hydrogen interstitial defect in a-Ga-Zn-O, Ga/Zn = 2/1 by DD-PBE0 (remark: a learned potential made the glass; not checked against measurements) → std. dev. over sites of the lowest single-hop barrier for the proton to move to another O, charge +1 0.38 eV, standard deviation over sites of the lowest single-hop barrier, charge -1, from H on metal to a hydroxyl 0.46 eV